Calculations on a single Ti adatom on graphene under 3% of biaxial tension with rev-vdW-DF2 (remark: the same calculation in r2SCAN+rVV10 missed its lab check on barriers; a closer site of lower spin may have been missed) yield an activation energy for adatom hopping along the easiest direction of 0.609 eV. With HSE06 (partly with r²SCAN force constants) + T-matrix and Boltzmann transport, we obtain for a H interstitial in zinc-blende ZnTe (defect charge -1, concentration 1e20 cm⁻³, carrier-phonon scattering not included) (remark: the same calculation in r2SCAN missed its lab check on dopants that give free carriers; the defect's scattering is probably a little low; rough, as an atom is too loosely held to be harmonic) an average inverse relaxation time for phonon-defect scattering at 0.5 THz (force-constant change ΔK only) of 1.7 ns⁻¹, an average inverse relaxation time for phonon-defect scattering at 1 THz (force-constant change ΔK only) of 18 ns⁻¹, an average inverse relaxation time for phonon-defect scattering at 1.5 THz (force-constant change ΔK only) of 51 ns⁻¹ and an average inverse relaxation time for phonon-defect scattering at 2 THz (force-constant change ΔK only) of 59 ns⁻¹. With DFT-r2SCAN, we obtain for one boron atom introduced into the amorphous Ru50Ta50 structure (in one cell, at the highest saddle of the easiest endless path, with nearby atoms Ru 2.05, Ru 2.07, Ta 2.21, Ta 2.22, Ru 2.50, Ta 2.51, Ta 2.70 Å away, without zero-point energy) (remark: not checked against measurements; one hop may have a higher saddle; an unconverged hop may be higher; a learned potential made the glass) an E_perm per atom vs. α-rhombohedral B of 0.75 eV and a diffusion energy barrier of 1.96 eV. Calculations on Ge_2O≡Ge dangling bond near the Ge(001)/GeO2 interface (0.9 Å into the Ge from interface 1, total charge 0, reaction: Ge• + H2 → Ge-H + H) with LC-ωPBE (remark: one path at one site in one model; not checked against measurements) yield a reaction energy ΔEr with non-interacting reactants and non-interacting products of 1.35 eV. Calculations on an O atom (bonded to 3 In; 1.62 Å from the defect) at interstitial H (charge -1; as a hydroxyl; nearest metals In at 2.5 Å, In at 2.7 Å, In at 2.8 Å, In at 2.8 Å and In at 3.1 Å) in amorphous In-Zn oxide (In:Zn = 1:1) with LAK on r²SCAN geometries (remark: such values missed their lab check; a learned potential made the glass; it may ionize in a larger cell; metals trap two of the electrons, and in HSE06 such forms are almost never as stable as charge +1) yield a C_Q (e²qQ/h) of ¹⁷O of 3.29 MHz. With DFT-r2SCAN, we obtain for Fe replacing Hf in hafnium orthosilicate (HfSiO4) (space group I4_1/amd) (spin state with total moment 5 μB for defect charge -1 and 4 μB for defect charge -2) (remark: such energies were too low in their lab check) a vertical transition energy for radiative electron capture, initial charge state -1 of 1.57 eV, a vertical photoionization energy for electron emission from charge state -2 of 3.19 eV, a vertical optical emission energy, defect to valence band, charge -2 before capture of 2.80 eV and a vertical photoionization energy for hole emission from charge state -1 of 4.42 eV. With LAK on r²SCAN geometries, we obtain for an O atom (bonded to 1 In and 2 Ga; 2.60 Å from the defect) at an O vacancy holding one H (charge -1; as H on metal; the missing O was bonded to 1 In and 2 Ga; nearest metals Ga at 1.7 Å, In at 1.8 Å, Ga at 2.2 Å, Ga at 3.2 Å and Ga at 3.3 Å) in amorphous ternary oxide containing indium and gallium in a mole ratio of 1 to 5 (remark: such values missed their lab check; a learned potential made the glass; metals trap two of the electrons, and in HSE06 such forms are almost never as stable as charge +1) a C_Q (e²qQ/h) of ¹⁷O of 5.77 MHz. With HSE06 ΔSCF on r²SCAN geometries, we obtain for an O atom (neighbours Ga at 1.81 Å (which has 4 O), Ga at 1.85 Å (5 O), Ga at 1.96 Å (3 O); 2.5 Å from the defect) at an O vacancy (charge 0; the missing O was bonded to 2 Ga; nearest metals Ga at 1.4 Å, Ga at 1.6 Å, Ga at 2.7 Å, Ga at 3.6 Å and Ga at 3.6 Å) in amorphous Ga2O3 (a-Ga2O3) (remark: not checked against measurements; a learned potential made the glass) a XPS chemical shift ΔEb of the O 1s level relative to its mean in the defect-free film of 0.39 eV.